Relaxed structures from a DFT study of a Si vacancy near the interface of Al2O3 on Si(001)

They can include metastable forms and reference structures, such as a clean host or a free molecule. Learned potentials proposed many of the starting structures, and made any amorphous part.

A periodic cell (Al54H4O93Si103, charge -1, net moment 1 μB), relaxed in r2SCAN:
254
Lattice="10.8885 0 0 0 10.8885 0 0.0498 0.3116 31.9149" pbc="T T T"
O 3.951 7.06 0.048
O 1.391 4.229 0.096
Si 5.076 5.941 0.501
Si 6.002 10.465 0.488
Si 8.367 2.626 0.59
Si 0.171 5.289 0.589
Si 7.746 8.818 0.571
Si 10.689 0.461 0.713
Si 2.544 3.205 0.737
Si 3.015 8.238 0.719
Si 6.836 6.987 1.699
Si 1.358 6.959 1.831
Si 6.863 1.362 1.856
Si 9.494 9.688 1.884
Si 1.421 1.564 1.995
Si 9.415 4.282 1.983
Si 4.13 4.354 1.986
Si 4.336 9.641 1.991
Si 2.862 0.143 3.244
Si 5.6 2.916 3.19
Si 10.863 8.255 3.209
Si 8.212 0.138 3.344
Si 10.838 2.912 3.322
Si 2.718 5.659 3.313
Si 5.619 8.213 3.344
Si 7.091 4.335 4.457
Si 9.473 6.82 4.537
Si 1.418 9.637 4.532
Si 4.204 1.557 4.572
Si 1.39 4.242 4.644
Si 9.579 1.495 4.689
Si 4.16 6.931 4.659
Si 6.908 9.619 4.698
Si 0.094 0.106 5.949
Si 2.798 2.865 5.949
Si 5.583 5.524 5.895
Si 5.513 0.151 5.969
Si 8.199 2.895 5.964
Si 0.021 5.608 5.965
Si 8.271 8.238 5.993
Si 2.779 8.316 5.956
Si 1.436 1.489 7.314
Si 6.877 1.509 7.338
Si 4.18 4.226 7.286
Si 9.582 4.223 7.335
Si 1.423 6.949 7.322
Si 6.858 6.911 7.327
Si 9.624 9.645 7.32
Si 4.131 9.677 7.323
Si 2.775 0.131 8.695
Si 8.257 0.129 8.673
Si 0.058 2.848 8.677
Si 5.498 2.872 8.678
Si 2.811 5.576 8.655
Si 8.228 5.577 8.7
Si 0.08 8.311 8.693
Si 5.499 8.297 8.673
Si 4.141 1.503 10.023
Si 1.432 4.221 10.013
Si 9.588 6.969 10.038
Si 6.886 9.656 10.025
Si 9.591 1.49 10.073
Si 6.867 4.216 10.055
Si 4.152 6.93 10.053
Si 1.413 9.664 10.08
Si 5.541 0.167 11.354
Si 2.765 2.839 11.376
Si 8.195 2.844 11.428
Si 0.066 5.601 11.356
Si 5.553 5.6 11.429
Si 2.778 8.282 11.411
Si 8.229 8.308 11.426
Si 0.046 0.127 11.465
Si 4.178 4.169 12.687
Si 9.558 4.28 12.698
Si 4.199 9.678 12.665
Si 1.419 1.511 12.799
Si 6.847 1.473 12.83
Si 1.395 6.923 12.774
Si 6.919 6.955 12.844
Si 9.534 9.671 12.844
Si 2.836 5.511 14.004
Si 10.855 2.931 14.053
Si 5.542 8.412 14.096
Si 2.868 10.982 14.054
Si 5.464 2.852 14.161
Si 8.288 5.561 14.221
Si 10.888 8.265 14.161
Si 8.163 11.026 14.276
Si 4.16 6.966 15.259
Si 1.452 4.187 15.361
Si 1.446 9.666 15.363
Si 9.508 1.651 15.525
Si 6.84 4.188 15.534
Si 4.108 1.467 15.557
Si 9.604 6.936 15.684
Si 6.773 9.674 15.719
Si 0.475 0.6 16.413
Si 2.168 2.282 16.571
Si 5.696 5.895 16.643
Si 2.68 8.131 16.613
Si 0.524 5.801 16.753
Si 7.96 2.723 17.046
Si 7.976 8.092 17.032
Si 5.592 0.425 17.095
O 1.583 7.008 17.17
O 6.855 6.895 17.305
O 6.965 1.379 17.518
H 0.169 0.317 17.846
H 4.9 5.349 17.759
O 3.595 8.721 17.797
O 2.195 2.358 18.238
O 0.428 5.037 18.204
O 8.518 8.745 18.406
O 8.287 3.345 18.48
O 5.186 0.378 18.738
Al 1.06 3.629 19.244
Al 1.608 0.854 19.278
O 1.506 10.027 19.29
Al 7.016 0.888 19.41
Al 3.731 8.272 19.455
O 8.779 0.611 19.607
O 2.501 4.673 19.593
O 5.434 7.623 19.599
O 0.339 2.055 19.681
Al 1.161 6.052 19.744
O 5.421 4.702 19.83
O 7.923 5.618 19.864
Al 8.645 9.636 19.936
Al 6.26 6.162 20.029
O 2.251 7.475 20.008
Al 7.631 3.78 20.146
O 10.693 7.212 20.095
O 6.579 2.298 20.32
O 6.905 10.164 20.319
Al 4.429 0.21 20.421
Al 0.86 8.784 20.362
O 2.884 1.054 20.512
Al 9.828 1.605 20.63
Al 3.905 4.431 20.575
O 0.274 4.685 20.572
Al 9.125 6.634 20.708
O 4.281 9.402 20.707
O 10.171 9.632 20.808
Al 6.023 8.713 20.977
O 8.082 8.11 21.094
O 9.07 3.136 21.166
O 4.131 3.038 21.63
O 6.106 6.625 21.784
O 5.228 0.733 21.925
O 10.614 0.935 22.045
O 3.409 5.503 22.001
Al 2.801 1.916 22.059
Al 5.849 2.503 22.069
O 6.928 4.061 22.057
Al 10.443 4.435 22.146
O 1.378 9.217 22.119
O 9.087 5.692 22.237
O 1.515 3.128 22.367
Al 10.638 10.039 22.522
O 6.217 9.141 22.744
Al 4.653 6.472 22.754
O 7.368 1.673 22.91
Al 8.207 8.448 22.897
Al 6.669 10.935 22.914
Al 8.325 3.124 22.976
Al 2.174 4.652 22.974
O 0.721 5.613 23.058
Al 7.222 5.579 23.103
O 9.996 8.306 23.183
O 2.173 0.907 23.34
O 3.979 7.967 23.267
O 8.355 10.223 23.252
Al 2.426 8.776 23.419
Al 0.422 1.808 23.52
O 10.069 3.173 23.45
O 5.294 2.733 23.969
O 5.485 5.571 23.986
Al 10.902 6.994 23.956
O 7.652 7.152 23.964
O 10.745 10.828 24.248
O 7.95 4.351 24.313
Al 4.979 9.185 24.282
O 2.992 4.123 24.418
O 5.736 10.834 24.506
O 1.46 7.852 24.584
Al 4.748 4.206 24.709
O 3.205 9.775 24.719
Al 9.129 10.499 24.845
Al 2.151 0.458 25.1
Al 5.079 1.43 25.099
O 1.041 2.067 25.299
O 10.242 6.162 25.361
Al 8.865 5.061 25.602
O 5.703 8.29 25.646
O 3.45 1.588 25.712
Al 7.395 7.684 25.656
O 8.541 9.061 25.7
Al 2.307 3.18 25.863
O 8.55 0.631 26.183
Al 1.988 8.447 26.213
O 7.714 6.099 26.448
O 1.435 10.233 26.446
O 4.475 4.347 26.484
O 1.837 4.936 26.518
O 5.879 2.033 26.567
O 9.866 4.222 26.817
O 3.459 7.446 26.759
Al 0.273 5.749 26.922
Al 3.371 5.71 27.061
Al 7.356 1.387 27.19
O 0.786 7.529 27.186
Al 5.176 8.115 27.418
Al 8.217 9.76 27.37
O 2.708 2.912 27.743
Al 4.713 2.868 27.68
O 7.245 8.289 27.675
Al 0.406 10.868 27.766
Al 9.67 2.985 28.015
O 9.927 9.73 27.953
O 7.957 2.657 28.198
Al 7.608 6.589 28.177
O 7.041 10.894 28.212
O 10.609 1.526 28.349
O 5.644 6.546 28.252
O 4.678 9.438 28.369
O 9.43 6.891 28.535
Al 10.63 8.14 28.491
O 0.513 5.237 28.683
O 4.411 1.362 28.759
O 3.302 5.289 28.84
O 5.593 3.781 28.95
Al 1.895 4.203 28.916
O 1.793 10.947 28.949
Al 2.684 1.556 28.962
Al 5.438 10.766 29.123
O 7.952 5.229 29.295
Al 4.988 5.404 29.408
Al 7.27 3.647 29.557
Al 9.806 5.417 29.641
O 9.907 3.531 29.691
O 1.633 2.701 29.912
O 0.559 8.603 29.881
Al 10.833 2.095 30.227
Al 1.384 9.961 30.405
O 5.677 10.958 30.834
O 0.378 0.447 31.048
O 5.51 5.55 31.015
H 8.235 8.823 31.087
O 7.548 3.182 31.173
O 10.281 6.008 31.189
H 3.384 2.903 31.543
O 2.598 9.633 31.53
O 9.793 2.023 31.908

A periodic cell (Al54H4O93Si103, charge -1, net moment 1 μB), relaxed in r2SCAN:
254
Lattice="10.8885 0 0 0 10.8885 0 0.0498 0.3116 31.9149" pbc="T T T"
O 3.973 7.088 0.027
O 9.736 1.806 0.069
O 1.121 4.156 0.327
Si 5.133 5.998 0.499
Si 5.994 10.394 0.462
Si 8.297 2.631 0.647
Si 7.703 8.727 0.563
Si 10.655 0.507 0.74
Si 3.006 8.233 0.7
Si 2.425 3.229 0.809
Si 10.854 5.308 0.754
Si 7.001 6.816 1.726
Si 6.828 1.276 1.831
Si 1.354 6.95 1.832
Si 9.465 9.683 1.829
Si 4.119 4.369 1.932
Si 4.336 9.62 1.98
Si 1.398 1.544 2.052
Si 9.132 4.288 2.249
Si 5.553 2.845 3.099
Si 2.889 0.134 3.239
Si 5.676 8.161 3.239
Si 0.043 8.343 3.161
Si 8.22 0.11 3.332
Si 2.734 5.65 3.306
Si 10.805 2.893 3.366
Si 7.231 4.124 4.239
Si 1.496 9.626 4.539
Si 4.222 1.537 4.565
Si 1.412 4.221 4.63
Si 4.236 6.909 4.599
Si 9.653 6.983 4.588
Si 9.629 1.407 4.701
Si 6.909 9.577 4.653
Si 5.748 5.496 5.732
Si 5.544 0.121 5.94
Si 8.253 2.818 5.937
Si 2.84 2.862 5.932
Si 2.856 8.271 5.932
Si 0.168 0.067 5.959
Si 0.079 5.598 5.961
Si 8.305 8.274 5.991
Si 4.303 4.218 7.19
Si 1.487 1.483 7.306
Si 6.908 1.471 7.319
Si 9.608 4.205 7.296
Si 1.491 6.931 7.31
Si 6.92 6.879 7.271
Si 9.681 9.639 7.327
Si 4.171 9.656 7.304
Si 0.097 2.843 8.649
Si 5.546 2.855 8.645
Si 2.912 5.556 8.598
Si 5.551 8.268 8.629
Si 2.818 0.114 8.681
Si 8.306 0.121 8.664
Si 8.27 5.558 8.675
Si 0.133 8.286 8.682
Si 4.187 1.49 9.999
Si 1.503 4.209 9.962
Si 6.907 4.2 10.031
Si 4.207 6.918 10.028
Si 9.635 6.946 10.017
Si 6.933 9.631 9.995
Si 9.635 1.491 10.059
Si 1.455 9.652 10.066
Si 5.588 0.149 11.325
Si 0.129 5.582 11.321
Si 0.085 0.119 11.447
Si 2.807 2.825 11.352
Si 8.237 2.838 11.413
Si 5.596 5.587 11.41
Si 2.825 8.268 11.388
Si 8.274 8.291 11.404
Si 4.241 9.669 12.645
Si 4.213 4.161 12.669
Si 9.61 4.273 12.673
Si 1.457 1.504 12.78
Si 6.885 1.461 12.808
Si 1.438 6.912 12.752
Si 6.96 6.945 12.825
Si 9.57 9.663 12.824
Si 10.891 2.921 14.039
Si 2.873 5.502 13.991
Si 2.907 10.976 14.034
Si 5.5 2.843 14.14
Si 0.037 8.257 14.137
Si 5.58 8.401 14.081
Si 8.336 5.556 14.197
Si 8.198 11.018 14.26
Si 4.196 6.958 15.249
Si 1.481 9.659 15.339
Si 1.48 4.183 15.35
Si 4.135 1.468 15.541
Si 9.539 1.645 15.514
Si 6.882 4.183 15.506
Si 9.636 6.939 15.667
Si 6.803 9.674 15.705
Si 0.508 0.592 16.393
Si 2.192 2.281 16.561
Si 5.739 5.886 16.626
Si 2.708 8.126 16.598
Si 0.549 5.799 16.74
Si 7.985 2.723 17.035
Si 8.005 8.096 17.021
Si 5.612 0.427 17.081
O 1.613 7.003 17.152
O 6.888 6.895 17.287
O 6.984 1.382 17.506
H 4.957 5.321 17.743
H 0.201 0.306 17.826
O 3.604 8.726 17.79
O 2.2 2.36 18.229
O 0.435 5.045 18.195
O 8.536 8.748 18.4
O 8.296 3.351 18.471
O 5.194 0.39 18.723
Al 1.064 3.634 19.236
Al 1.61 0.857 19.272
O 1.505 10.031 19.293
Al 7.021 0.9 19.401
Al 3.73 8.278 19.449
O 8.783 0.621 19.602
O 2.499 4.68 19.59
O 5.435 7.628 19.593
O 0.342 2.06 19.675
Al 1.158 6.057 19.743
O 5.408 4.711 19.831
O 7.916 5.625 19.86
Al 8.646 9.646 19.929
Al 6.252 6.167 20.034
O 2.249 7.481 20.003
Al 7.635 3.787 20.138
O 10.689 7.215 20.095
O 6.581 2.309 20.313
O 6.906 10.173 20.304
Al 4.435 0.221 20.408
Al 0.856 8.788 20.365
O 2.887 1.062 20.504
Al 9.83 1.615 20.625
Al 3.896 4.439 20.58
O 0.276 4.686 20.571
Al 9.114 6.648 20.704
O 4.283 9.413 20.694
O 10.167 9.636 20.81
Al 6.024 8.724 20.969
O 8.071 8.121 21.091
O 9.066 3.146 21.16
O 4.127 3.044 21.628
O 6.097 6.632 21.787
O 5.227 0.744 21.917
O 10.605 0.944 22.044
O 3.399 5.507 22.009
Al 2.802 1.917 22.057
Al 5.845 2.516 22.066
O 6.924 4.071 22.058
Al 10.429 4.453 22.14
O 1.368 9.216 22.123
O 9.076 5.705 22.232
O 1.522 3.134 22.379
Al 10.631 10.046 22.524
O 6.208 9.153 22.738
Al 4.643 6.483 22.756
O 7.356 1.687 22.915
Al 8.195 8.46 22.898
Al 6.66 10.947 22.916
Al 8.318 3.136 22.977
Al 2.161 4.664 22.985
O 0.707 5.626 23.059
Al 7.211 5.59 23.107
O 9.983 8.313 23.185
O 2.159 0.907 23.331
O 3.964 7.978 23.264
O 8.345 10.235 23.254
O 10.064 3.188 23.441
Al 2.409 8.78 23.43
Al 0.42 1.826 23.51
O 5.27 2.751 23.969
O 5.474 5.581 23.989
Al 10.887 7.004 23.965
O 7.642 7.163 23.966
O 10.739 10.83 24.249
O 7.946 4.365 24.316
Al 4.961 9.199 24.277
O 2.962 4.171 24.454
O 5.72 10.847 24.5
O 1.44 7.863 24.599
Al 4.731 4.223 24.719
O 3.187 9.786 24.719
Al 9.119 10.516 24.849
Al 2.127 0.46 25.094
Al 5.062 1.442 25.097
O 1.024 2.078 25.289
O 10.238 6.17 25.376
Al 8.853 5.076 25.612
O 5.683 8.297 25.635
O 3.429 1.593 25.689
Al 7.378 7.699 25.659
O 8.524 9.078 25.703
Al 2.297 3.17 25.869
O 8.531 0.657 26.175
Al 1.956 8.463 26.232
O 4.47 4.363 26.491
O 7.706 6.119 26.454
O 1.416 10.252 26.459
O 5.854 2.043 26.569
O 1.809 4.92 26.627
O 9.844 4.246 26.841
O 3.43 7.458 26.752
Al 0.234 5.779 26.963
Al 3.381 5.728 27.075
Al 7.336 1.402 27.191
O 0.75 7.556 27.214
Al 5.152 8.13 27.405
Al 8.194 9.773 27.372
O 2.716 2.9 27.724
Al 4.702 2.879 27.694
O 7.214 8.303 27.668
Al 0.381 10.903 27.777
Al 9.629 3.009 28.038
O 9.902 9.759 27.958
O 7.92 2.668 28.216
O 5.606 6.555 28.235
Al 7.58 6.607 28.186
O 7.016 10.904 28.201
O 4.643 9.458 28.34
O 10.585 1.561 28.352
Al 10.594 8.175 28.522
O 9.386 6.933 28.59
O 0.461 5.293 28.737
O 4.391 1.374 28.777
Al 1.858 4.241 28.808
O 3.284 5.305 28.843
Al 2.662 1.585 28.978
O 5.566 3.793 28.968
O 1.761 10.98 28.971
Al 5.412 10.771 29.11
O 7.917 5.241 29.291
Al 4.966 5.423 29.418
Al 7.24 3.663 29.586
O 9.857 3.558 29.71
Al 9.754 5.445 29.698
O 1.6 2.772 29.869
O 0.5 8.649 29.922
Al 10.821 2.165 30.254
Al 1.336 10.007 30.432
O 5.667 10.931 30.815
O 5.527 5.588 31.005
O 0.348 0.523 31.066
H 8.222 8.804 31.071
O 7.522 3.22 31.209
O 10.112 5.96 31.311
H 3.182 2.984 31.537
O 2.557 9.648 31.541

A periodic cell (Al54H4O93Si103, charge -1, net moment 1 μB), relaxed in r2SCAN:
254
Lattice="10.8885 0 0 0 10.8885 0 0.0498 0.3116 31.9149" pbc="T T T"
O 9.72 1.764 0.054
O 3.913 7.045 0.051
O 1.086 4.151 0.341
Si 5.048 5.935 0.512
Si 5.984 10.361 0.478
Si 8.288 2.592 0.645
Si 7.758 8.746 0.598
Si 10.649 0.484 0.743
Si 2.96 8.207 0.727
Si 2.389 3.223 0.814
Si 10.827 5.307 0.777
Si 6.814 1.252 1.833
Si 6.797 6.967 1.753
Si 1.306 6.954 1.875
Si 9.496 9.674 1.892
Si 4.077 4.336 1.964
Si 4.297 9.615 1.985
Si 1.382 1.534 2.057
Si 9.137 4.208 2.265
Si 5.533 2.817 3.103
Si 2.866 0.133 3.256
Si 8.21 0.116 3.349
Si 2.711 5.654 3.322
Si 10.889 8.299 3.264
Si 10.823 2.88 3.389
Si 5.603 8.241 3.351
Si 7.22 4.151 4.173
Si 9.47 6.837 4.456
Si 4.198 1.533 4.579
Si 4.189 6.915 4.643
Si 1.472 9.627 4.554
Si 9.618 1.416 4.72
Si 1.386 4.251 4.665
Si 6.93 9.604 4.718
Si 5.753 5.524 5.729
Si 2.827 2.88 5.942
Si 8.261 2.876 5.916
Si 0.035 5.679 5.935
Si 0.161 0.081 5.98
Si 5.539 0.15 5.967
Si 2.83 8.298 5.969
Si 8.364 8.257 5.976
Si 4.303 4.237 7.189
Si 1.479 1.502 7.319
Si 6.91 1.523 7.312
Si 9.622 4.249 7.288
Si 1.468 6.941 7.323
Si 6.934 6.912 7.265
Si 4.169 9.675 7.324
Si 9.668 9.652 7.338
Si 2.913 5.583 8.598
Si 5.556 8.283 8.635
Si 2.814 0.135 8.694
Si 8.307 0.158 8.659
Si 0.09 2.87 8.652
Si 5.545 2.885 8.653
Si 8.267 5.578 8.674
Si 0.128 8.31 8.696
Si 4.187 1.513 10.005
Si 1.505 4.23 9.963
Si 6.909 4.226 10.039
Si 4.209 6.935 10.034
Si 9.63 6.966 10.023
Si 6.934 9.661 9.991
Si 9.632 1.517 10.065
Si 1.452 9.671 10.079
Si 5.587 0.168 11.329
Si 0.129 5.602 11.324
Si 2.806 2.847 11.357
Si 8.235 2.86 11.421
Si 5.597 5.607 11.419
Si 2.826 8.286 11.395
Si 8.271 8.316 11.405
Si 0.082 0.141 11.453
Si 4.214 4.179 12.675
Si 9.61 4.293 12.679
Si 4.242 9.687 12.65
Si 1.456 1.523 12.786
Si 6.885 1.479 12.814
Si 1.438 6.929 12.758
Si 6.96 6.966 12.831
Si 9.569 9.681 12.83
Si 10.889 2.938 14.045
Si 2.871 5.517 13.998
Si 2.906 10.992 14.039
Si 5.499 2.858 14.147
Si 0.036 8.272 14.143
Si 5.578 8.417 14.087
Si 8.336 5.575 14.203
Si 8.196 0.145 14.265
Si 4.195 6.972 15.256
Si 1.483 9.672 15.345
Si 1.48 4.196 15.357
Si 4.135 1.481 15.548
Si 9.538 1.658 15.519
Si 6.883 4.197 15.512
Si 9.637 6.952 15.675
Si 6.803 9.685 15.71
Si 0.508 0.604 16.396
Si 2.191 2.292 16.566
Si 5.737 5.898 16.632
Si 2.706 8.136 16.606
Si 0.548 5.809 16.749
Si 7.983 2.731 17.041
Si 8.004 8.105 17.026
Si 5.611 0.434 17.084
O 1.611 7.013 17.161
O 6.886 6.907 17.296
O 6.982 1.39 17.513
H 0.205 0.319 17.831
H 4.956 5.334 17.751
O 3.601 8.733 17.801
O 2.191 2.365 18.235
O 0.436 5.051 18.204
O 8.533 8.754 18.408
O 8.293 3.352 18.482
O 5.196 0.391 18.728
Al 1.06 3.633 19.242
Al 1.605 0.857 19.274
O 1.497 10.03 19.303
Al 7.018 0.9 19.405
Al 3.724 8.277 19.458
O 8.779 0.62 19.609
O 2.495 4.678 19.603
O 5.428 7.624 19.607
O 0.34 2.059 19.69
O 5.406 4.705 19.841
Al 1.153 6.055 19.752
O 7.911 5.622 19.87
Al 8.642 9.646 19.938
Al 6.247 6.163 20.043
O 2.244 7.479 20.012
Al 7.628 3.784 20.146
O 10.684 7.213 20.106
O 6.577 2.304 20.323
O 6.902 10.175 20.317
Al 4.433 0.22 20.412
Al 0.85 8.785 20.372
O 2.885 1.061 20.506
Al 9.826 1.612 20.634
Al 3.893 4.434 20.589
O 0.269 4.683 20.578
Al 9.109 6.646 20.712
O 4.279 9.413 20.701
O 10.161 9.634 20.821
Al 6.019 8.725 20.974
O 8.065 8.118 21.099
O 9.061 3.142 21.17
O 4.123 3.039 21.638
O 6.094 6.62 21.798
O 5.22 0.74 21.927
O 3.394 5.5 22.022
O 10.594 0.939 22.058
Al 2.8 1.908 22.062
Al 5.84 2.509 22.074
O 6.919 4.064 22.069
Al 10.421 4.449 22.145
O 1.362 9.208 22.132
O 9.07 5.702 22.241
O 1.519 3.125 22.39
Al 10.627 10.04 22.534
O 6.204 9.146 22.745
Al 4.64 6.475 22.765
O 7.35 1.681 22.926
Al 8.187 8.453 22.905
Al 6.654 10.94 22.924
Al 8.314 3.128 22.985
Al 2.155 4.657 22.994
O 0.701 5.617 23.067
Al 7.206 5.582 23.114
O 9.976 8.305 23.195
O 2.153 0.899 23.336
O 3.96 7.971 23.271
O 8.339 10.228 23.267
O 10.059 3.186 23.45
Al 2.402 8.766 23.436
Al 0.418 1.827 23.513
O 5.262 2.743 23.98
O 5.468 5.574 24.001
Al 10.878 6.994 23.972
O 7.637 7.156 23.975
O 7.94 4.356 24.325
Al 4.954 9.19 24.285
O 10.741 10.814 24.261
O 2.953 4.167 24.469
O 5.71 10.837 24.507
O 1.435 7.848 24.606
Al 4.724 4.216 24.729
O 3.176 9.771 24.731
Al 9.118 10.501 24.858
Al 2.11 0.445 25.097
Al 5.05 1.431 25.103
O 1.014 2.068 25.297
O 10.234 6.159 25.386
Al 8.849 5.065 25.62
O 5.678 8.288 25.644
O 3.416 1.577 25.692
Al 7.373 7.688 25.666
O 8.522 9.063 25.714
Al 2.293 3.152 25.876
O 8.526 0.64 26.185
Al 1.952 8.452 26.237
O 4.466 4.351 26.502
O 7.702 6.107 26.463
O 1.407 10.239 26.469
O 5.841 2.023 26.58
O 1.801 4.897 26.654
O 3.425 7.442 26.759
O 9.84 4.235 26.85
Al 0.226 5.767 26.976
Al 3.377 5.713 27.085
Al 7.328 1.386 27.195
O 0.747 7.543 27.222
Al 5.148 8.116 27.413
Al 8.189 9.76 27.381
O 2.719 2.88 27.732
Al 4.695 2.863 27.706
O 7.207 8.291 27.678
Al 0.375 10.886 27.787
Al 9.623 2.995 28.043
O 9.896 9.744 27.971
O 7.913 2.656 28.215
O 5.602 6.543 28.248
Al 7.574 6.595 28.194
O 7.011 10.89 28.211
O 4.635 9.443 28.346
O 10.576 1.544 28.362
Al 10.59 8.159 28.53
O 9.379 6.92 28.602
O 4.388 1.359 28.8
Al 1.849 4.228 28.803
O 0.453 5.285 28.753
O 3.28 5.289 28.853
Al 2.657 1.57 28.989
O 5.562 3.778 28.977
O 1.758 10.963 28.979
Al 5.408 10.753 29.119
O 7.906 5.23 29.304
Al 4.962 5.405 29.424
Al 7.239 3.645 29.588
O 9.846 3.542 29.717
Al 9.746 5.431 29.713
O 1.588 2.759 29.87
O 0.496 8.63 29.931
Al 10.811 2.144 30.258
Al 1.335 9.987 30.439
O 5.673 10.883 30.827
O 5.508 5.57 31.021
O 0.353 0.501 31.075
H 8.247 8.722 31.121
O 7.509 3.195 31.21
O 10.079 5.947 31.333
H 3.158 3.003 31.539
O 2.55 9.625 31.554
